First-principles data

* SrAg2Sn3 in P6/mmm, on the lattice of SrAg2Al3: MS0 density of states within about 0.2 eV of the Fermi energy 0.313 states/eV per atom
* triclinic ZrHf5Se8 in P1, No. 1, +1% strain applied along the [001] axis: PBEsol density of states within about 0.4 eV of the Fermi energy 0.502 states/eV per atom, energy difference ΔE with respect to the unstrained lattice 0.754 meV atom⁻¹, uniaxial stress (tension positive) 1.074 GPa
* cubic W5Nb3 in Im-3m, No. 229, -2.4% biaxial strain parallel to (001): HSE06 cell volume per atom 16.0 A^3/atom
* orthorhombic GaNi8Ge2 in Immm, No. 71: r2SCAN cell volume per atom 11.6 A^3/atom
* tetragonal Sr2Ca2AsBiO in I4mm, No. 107: HLE17 electron band mass 0.29 m0
* KTlIn2ICl3 in Pm: HSE12 computed minimum direct band gap 3.033 eV
* orthorhombic HgFeCd2Te4 in Pmm2, No. 25, +2.25% strain applied along the [010] axis: HSE06 cell length a 4.600 angstrom, cell length b 9.381 angstrom, unit cell dimension c 6.326 angstrom, density ρ 6.033 g/cm³, mean nearest-neighbour (NN) spacing 2.775 angstrom, shortest Hg–neighbor distance in the first coordination shell 2.838 angstrom
* tetragonal Pb2TiLiO6 in I4/m, No. 87: PBEsol cell volume per atom 11.7 A^3/atom
* NaCl-type mercuric selenide, starting from the halite prototype: HSE12 computed band-gap energy 0.00 eV; vs experimental value: HgSe (F-43m): band gap 0.0 eV (zero-gap material)
* monoclinic CdAg2SiS2Se2 in C2, No. 5: PET-OMat-S (machine-learned potential) E_form -0.41 eV/atom
* trigonal discandium carbide in P-3m1, No. 164, at 16 gigapascals: HISS cell volume per atom 15.6 A^3/atom
* tetragonal trisodium hexafluoroaluminate in I4/mmm, No. 139: vdW-DF-cx computed minimum direct band gap 5.428 eV